Calculated properties

Si(100)-(2×1), with one H on each dimer atom, reaction Si-H* + InMe2(dmp) → Si-InMe(dmp)* + CH4 (ligand exchange on a hydrogen-ended surface; dmp = 3-dimethylaminopropyl), 1.18 nm² cell by r²SCAN+rVV10 → d_In–Si (newly formed bond, final state) 2.62 Å